r2SCAN+rVV10 predicts that the band of the bend of OH bonded to two Al (the 2nd highest in wavenumber of 6 such; one mode per cell) on amorphous Al2O3 surface model (OH coverage = 7.2 nm⁻²) (A_cell = 1.1 nm²) (remark: not checked against measurements; one small patch, and a learned potential made the glass) has an IIR per cell (E ⊥ surface) of 0.0 km/mol.

DFT-PBEsol gives the band of the torsion of OH bonded to Hf (mixed with the bend of OH bonded to Hf; 2 modes per cell) at the reacting site after the step Mo(CO)6 → Mo(CO)5* + CO on hydroxylated (-111) face of monoclinic-phase HfO2 with singly coordinated OH at 2.3 nm⁻² and bridging OH at 2.3 nm⁻² (A_cell = 1.3 nm²) (remark: not checked against measurements; the product may have lower forms; less sure, as it couples to atoms that were held) an IIR per cell (E ⊥ surface) of 57 km/mol.

rev-vdW-DF2 gives the band of the rock of SiH3 bonded to Ge (2 modes per cell) at the reacting site before the step SiH3* → SiH* + H2(g) (at two bonded surface atoms (Ge-SiH3 and Ge-H)) on otherwise hydrogen-covered silicon (110) face (A_cell = 1.3 nm²) (remark: not checked against measurements) an IIR per cell (E ⊥ surface) of 1.8 km/mol.

DFT-PBEsol gives the band of the O-Si stretch of SiH3 bonded to O (mixed with the Si-O stretch of O bonded to Hf and Si; symmetric Hf-O stretch of O bonded to Hf and Si; one mode per cell) at the reacting site after the step Hf-O-H* + SiH3(NiPr2) → Hf-O-SiH3* + HNiPr2 (earlier: HfCl4 binds at O-H and loses Cl as HCl, then H2O replaces the grafted group's Cl with OH, releasing HCl (three times)) on (101) surface of α-cristobalite SiO2 with 4.9 Q³ silanols/nm² (A_cell = 1.6 nm²) (remark: not checked against measurements; the product may have lower forms; rough, from few k-points) an integrated IR absorption intensity per cell, summed over both in-plane polarisations of 280 km/mol.

r2SCAN+rVV10 gives the band of the N-H stretch of hydrogen-bonded NH2 bonded to Al (3 modes per cell) on AlN(0001) covered by 3/4 ML NH2 + 1/4 ML NH3 at Al atop sites (A_cell = 1.0 nm²) (remark: not checked against measurements; the slab has an unscreened polarization field) an IIR per cell (E ⊥ surface) of 0.1 km/mol.

rev-vdW-DF2 gives the band of the scissor of NH2 bonded to Si (4 modes per cell) at the reacting site before the step N-H* + Hf(MeCp)2Me(OMe) → N-Hf(MeCp)2(OMe)* + CH4 on β-Si3N4(0001) with 6.0 NH2 and 6.0 NH per nm² (1.5 nm² cell) (remark: not checked against measurements) an IIR per cell (E ⊥ surface) of 110 km/mol.

DFT-PBEsol predicts that the band of the bend of GeH bonded to two Ge (the lower in wavenumber of 2 such; one mode per cell) at the reacting site after the step GeH3* → GeH* + H2(g) (at two bonded surface atoms (Ge-GeH3 and Ge-H)) on otherwise hydrogen-covered germanium (110) face (A_cell = 1.4 nm²) (remark: not checked against measurements; the product may have lower forms) has an IIR per cell (E ⊥ surface) of 0.2 km/mol.

r2SCAN+rVV10 gives the band of the Ge-H stretch of GeH bonded to two Ge and Si (one mode per cell) at the reacting site after the step Si-H* + Hf(NMe2)4 → Si-Hf(NMe2)3* + HNMe2 on Si0.5Ge0.5(100)-(2×1) at 1 ML H coverage (one H on each dimer atom) (A_cell = 1.2 nm²) (remark: not checked against measurements; this method's intensities are noisy on Si and Ge, and weak ones by twofold or more; one random arrangement of the alloy; the product may have lower forms) an IIR per cell (E ⊥ surface) of 20 km/mol.